DFT results

DFT-r2SCAN run on amorphous InGaZnO4, Zn atom (neighbours O at 2.02 and 2.09 Å; H at 1.63 and 1.70 Å; nearest metal Ga at 3.08 Å; 1.54 Å from the defect) at an O vacancy holding two H (charge 0; as two H on metals; the missing O was bonded to 1 Ga and 2 Zn; nearest metals Zn at 1.5 Å, Zn at 2.7 Å, Zn at 2.8 Å, Zn at 3.5 Å and Ga at 3.5 Å) (remark: not checked against measurements; a learned potential made the glass; the structure isn't a minimum in HSE06; includes a lasting rearrangement of the glass; with the core hole its sign may differ) finished: Zn 1s binding energy shift without final-state effects, relative to the Zn average in the defect-free film = 0.97 eV, initial-state Zn 1s core-level binding energy shift relative to the same atom in the defect-free structure = 0.86 eV